First-principles data

* pristine (100) facet of Cu, ordered monolayer of the sulfonic acid C18H38O3S (R-SO3H → RSO3* + ½ H2, R = octadecyl), 3.94 molecules per nm², 1 per cell: optB88-vdW on rev-vdW-DF2 geometries (remark: not checked against measurements) reaction energy per molecule (from the uncoated surface and the gas, negative if favourable) -3.54 eV
* bare monoclinic HfO2(-111), ordered monolayer of the carboxylic acid C12H24O2 (R-COOH → RCOO* + H*, R = undecyl, H* on a surface anion), 4.58 molecules per nm², 2 per cell: rev-vdW-DF2 (remark: not checked against measurements) reaction energy per molecule (from the uncoated surface and the gas, negative if favourable) -2.86 eV, reaction energy per area (from the uncoated surface and the gas, negative if favourable) -13.1 eV/nm²
* bare anatase TiO2(101), ordered monolayer of the thiol C10H5F17S (R-SH → RS* + H*, R = 1H,1H,2H,2H-perfluorodecyl, H* on a surface anion), 2.07 molecules per nm², 2 per cell: optB88-vdW on rev-vdW-DF2 geometries (remark: not checked against measurements; protons moved, so the layer isn't quite the equation's product) reaction energy per molecule (from the uncoated surface and the gas, negative if favourable) -1.99 eV
* α-quartz SiO2(0001) slab with a geminal hydroxyl coverage of 9.7 OH/nm², ordered monolayer of the aminosilane C16H37NSi (O-H* + R-SiMe2(NMe2) → O-SiMe2R* + HNMe2, R = dodecyl), 2.44 molecules per nm², 2 per cell: rev-vdW-DF2 (remark: not checked against measurements) reaction energy per molecule (from the uncoated surface and the gas, negative if favourable) -1.27 eV, reaction energy per area (from the uncoated surface and the gas, negative if favourable) -3.1 eV/nm²
* bare α-Al2O3(0001) slab, ordered monolayer of the phosphonic acid C6H6F9O3P (R-PO(OH)2 → RPO3H* + H*, R = 1H,1H,2H,2H-perfluorohexyl, H* on a surface anion), 3.41 molecules per nm², 2 per cell: optB88-vdW on rev-vdW-DF2 geometries (remark: not checked against measurements; protons moved, so the layer isn't quite the equation's product; includes a rearrangement of the surface) reaction energy per molecule (from the uncoated surface and the gas, negative if favourable) -4.44 eV
* bare Mo(110), ordered monolayer of the sulfonic acid C18H38O3S (R-SO3H → RSO3* + ½ H2, R = octadecyl), 4.09 molecules per nm², 2 per cell: rev-vdW-DF2 (remark: not checked against measurements) reaction energy per molecule (from the uncoated surface and the gas, negative if favourable) -3.90 eV, reaction energy per area (from the uncoated surface and the gas, negative if favourable) -16.0 eV/nm², work function of the uncoated surface 4.83 eV
* pristine (110) facet of W, ordered monolayer of the phosphonic acid C10H6F17O3P (R-PO(OH)2 → RPO3H* + ½ H2, R = 1H,1H,2H,2H-perfluorodecyl), 2.83 molecules per nm², 1 per cell: BEEF-vdW on rev-vdW-DF2 geometries (remark: not checked against measurements) reaction energy per molecule (from the uncoated surface and the gas, negative if favourable) -2.80 eV, work function of the uncoated surface 5.07 eV
* clean TiN(100) surface, ordered monolayer of the thiol C6H6S (R-SH → RS* + ½ H2, R = phenyl), 3.74 molecules per nm², 1 per cell: r2SCAN+rVV10 on rev-vdW-DF2 geometries (remark: not checked against measurements) reaction energy per molecule (from the uncoated surface and the gas, negative if favourable) -1.74 eV, work function of the uncoated surface 2.80 eV
* clean monoclinic WO3(001), ordered monolayer of the carboxylic acid C12H24O2 (R-COOH → RCOO* + H*, R = undecyl, H* on a surface anion), 3.69 molecules per nm², 2 per cell: BEEF-vdW on rev-vdW-DF2 geometries (remark: not checked against measurements; protons moved, so the layer isn't quite the equation's product) reaction energy per molecule (from the uncoated surface and the gas, negative if favourable) -1.59 eV
* bare Ag(111), ordered monolayer of the thiol C11H24S (R-SH → RS* + ½ H2, R = undecyl), 5.56 molecules per nm², 2 per cell: rev-vdW-DF2 (remark: not checked against measurements; without the metal adatoms that real thiolates bind) reaction energy per molecule (from the uncoated surface and the gas, negative if favourable) -1.53 eV, reaction energy per area (from the uncoated surface and the gas, negative if favourable) -8.5 eV/nm²
* Si(111), with one H on each top Si atom, ordered monolayer of the alkene C13H26 (Si-H* + R-CH=CH2 → Si-CH2CH2R*, R = undecyl), 3.91 molecules per nm², 2 per cell: optB88-vdW on rev-vdW-DF2 geometries (remark: not checked against measurements) reaction energy per molecule (from the uncoated surface and the gas, negative if favourable) -2.63 eV
* clean monoclinic ZrO2(-111), ordered monolayer of the thiol C2H6S (R-SH → RS* + H*, R = ethyl, H* on a surface anion), 2.25 molecules per nm², 1 per cell: r2SCAN+rVV10 on rev-vdW-DF2 geometries (remark: not checked against measurements) reaction energy per molecule (from the uncoated surface and the gas, negative if favourable) -1.76 eV